r2SCAN on r2SCAN+rVV10 geometries predicts that a Cl atom (bonded to Al, and to Hf of the surface; accepting an H bond from O) of intact adsorbed AlMeCl2 on hydroxylated (-111) face of monoclinic-phase HfO2 bearing 2.3 terminal and 2.3 bridging OH groups per square nanometer (coverage 0.76 per nm²) (remark: a bond of the surface opens) has a net Bader charge of the chlorine atom in the ground state of -0.77 e, a final-state Bader charge of Cl, including the core-hole charge of -0.02 e and an extra electrons in the adsorbate's Bader volumes with the core hole relative to the ground state (overestimate of charge transfer) of 0.20.